First-principles data

MnAuCuAl [F-43m] was studied in mTASK, where its electronic density of states near the Fermi level (within about 0.4 eV) equals 0.292 states/eV per atom, its spin polarisation of the electronic states near the Fermi level equals -22.30 % and its maximum atom-resolved spin moment equals 4.315 μB.
A Pt(Ag) center (site 1 of 3) in intermetallic Ba2Ag4Zn3Ga [C222] (on 1 of 12 sublattice sites) was studied in LDA (remark: doubtful: it includes the strain energy of another functional's geometry), where its substitution energy equals -1.08 eV.
the silver mercury selenide Ag2HgSe2 [P-1] was studied in r2SCAN, where its computed largest eigenvalue gap in the neighborhood of the Fermi level equals 0.926 eV and its computed gap between the highest occupied and lowest unoccupied levels equals 0.926 eV.
The (001) surface of cesium vanadium sulfide CsVS2 [C2/c] (film thickness 10.3 Å) was studied in HSE06, where its net magnetization equals 0.38 Bohr magnetons per atom.
Within HSE06, Pb4S2SeTe [P-1] is found to have a computed largest eigenvalue gap in the neighborhood of the Fermi level of 0.911 eV and a computed gap between the highest occupied and lowest unoccupied levels of 0.911 eV.
Within PBEsol, the (010) surface of Y6P5As [C2/m] (17.9 Å film) is found to have a computed energy band gap of 0.00 eV.
CoCu2Al3 [P3m1] was studied in vdW-DF-cx, where its net magnetization equals 0.08 Bohr magnetons per atom.
Within PBEsol, Hf5Zr2N2 [C2/m] is found to have a softest optical mode frequency at q = 0 (negative if unstable) of 81.88 cm⁻¹.
Within PET-OMAD-S (machine-learned potential), V substituting for Mo (next to 6 S) in Mo3ReS6Se2 [Imm2] (1 in 6) (remark: doubtful: it includes the strain energy of another functional's geometry) is found to have a substitution energy of -1.20 eV.
Within BEEF-vdW, the (001) surface of tantalum niobium germanide TaNbGe [Pnma] (film thickness 8.4 Å) is found to have an electronic density of states near the Fermi level (within about 0.2 eV) of 0.632 states/eV per atom.
Within mBEEF, a slab model of the (110) surface of intermetallic Ta3In (thickness ~7 Å, Pb replacing the outermost In atoms) is found to have an electronic density of states near the Fermi level (within about 0.2 eV) of 0.872 states/eV per atom.
Within HSE06, the nickel(II) metavanadate (001) surface [C2/c] (film thickness 5.3 Å) is found to have an E_vac − E_CBM of 5.53 eV.
Within r2SCAN, Sc4C2SbTe [P-6m2] is found to have a lattice parameter along the a axis of 3.495 Å, a c-axis lattice parameter of 13.70 Å, a density ρ of 5.192 g/cc, an average distance from each atom to its closest neighbor of 2.508 Å and a minimum atomic pair distance r_min of 2.337 Å.
A 2D sheet of Pb2SBr2 [Cmcm] (1-layer) was studied in HSE06, where its computed energy band gap equals 2.83 eV.
Within r2SCAN+SOC, the (11-20) surface of tantalum niobium tungsten carbide Ta2NbWC3 [R3m] (film thickness 4.6 Å) (remark: doubtful: it includes the strain energy of another functional's geometry) is found to have an E_surf of 3.17 J m-2.
the palladium nickel selenide Pd3NiSe8 [C2/m] was studied in PBEsol+DMFT, where its computed energy band gap equals 0.00 eV.
the Pb3S2I2 (110) surface [C2/m] (film thickness 12.3 Å) was studied in HSE06, where its computed min. direct gap equals 2.498 eV.
Sc8P2As2Bi3Sb [C2/m] was studied in PET-OMat-S (machine-learned potential), where its E_f equals -1.02 eV per atom.
The (010) surface of Al5P2As2Sb [Cm] (4.0 Å film) was studied in BEEF-vdW (remark: doubtful: it includes the strain energy of another functional's geometry), where its E_surf equals 0.63 J m-2.
Within HISS, a Cd(Sn) center (site 1 of 3) in intermetallic Ba2Pt3AgSn4 [P-4m2] (on 1 of 16 sublattice sites) is found to have an electronic density of states near the Fermi level (within about 0.4 eV) of 0.406 states/eV per atom.
Within LDA, the (10-10) surface of Ti2Al [P63/mmc] (15.6 Å film) (remark: doubtful: it includes the strain energy of another functional's geometry) is found to have an E_surf of 2.49 J m-2.
A W(V) center in L10 VRh (on 1 of 16 sublattice sites) was studied in optB88-vdW (remark: doubtful: it includes the strain energy of another functional's geometry), where its substitution energy equals 0.47 eV.
A P(S) center (4-fold site) in lanthanum scandium nickel sulfide LaScNiS3 [P21/m] (on 1 of 12 sublattice sites) was studied in r2SCAN (remark: doubtful: the moment doesn't fit the electron count, so bands are partly filled on this k-mesh), where its computed gap between the highest occupied and lowest unoccupied levels equals 0.000 eV.
the intermetallic NbPd2 (110) surface [I4/mmm] (film thickness 11.8 Å) was studied in SCAN+rVV10 (remark: doubtful: it includes the strain energy of another functional's geometry), where its E_surf equals 2.11 J m-2.
the manganese gallium germanide Mn2Ga2Ge [P-3m1] was studied in MVS, where its electronic density of states near the Fermi level (within about 0.2 eV) equals 0.528 states/eV per atom, its spin polarisation of the electronic states near the Fermi level equals -55.40 % and its maximum atom-resolved spin moment equals 2.649 μB.
intermetallic Ni3Cu2Al [P-3] was studied in r2SCAN, where its electronic density of states near the Fermi level (within about 0.4 eV) equals 0.812 states/eV per atom.
the magnesium chromium iron oxide MgCr3Fe2O8 [R3m] was studied in LDA, where its electronic density of states near the Fermi level (within about 0.4 eV) equals 0.514 states/eV per atom, its spin polarisation of the electronic states near the Fermi level equals -3.21 % and its maximum atom-resolved spin moment equals 3.541 μB.
A Sn(P) center in lithium zinc orthophosphate [I-4] (on 1 of 5 sublattice sites) was studied in r2SCAN, where its lattice parameter along the a axis equals 4.680 Å, its c-axis lattice parameter equals 7.844 Å, its average distance from the dopant site to its 4 nearest neighbors equals 1.949 Å and its change in cell volume per atom equals 4.330 %.
Within r2SCAN+rVV10, Hf3Ti2S5Se5 [Cm] is found to have a lattice parameter along the a axis of 13.73 Å, a cell parameter along the b axis of 3.616 Å, a c-axis lattice parameter of 13.81 Å, a density ρ of 5.749 g/cc, an average distance from each atom to its closest neighbor of 2.512 Å and an interaxial angle β in the conventional cell of 91.75 degrees.
A Co(Ni)[0] center in intermetallic Co5Ni2Al7 [C2/m] (vs. pure elements, 28 atoms/cell) was studied in SevenNet-l3i5 (machine-learned potential), where its E_f equals 0.04 eV.
The (001) surface of indium aluminum selenide InAlSe2 [C2/c] (film thickness 9.8 Å) was studied in r2SCAN+rVV10, where its E_surf equals 0.60 J m-2.
Within PET-OMAD-S (machine-learned potential), the distrontium silicide (110) surface [Pnma] (film thickness 4.3 Å) is found to have an E_surf of 0.46 J m-2.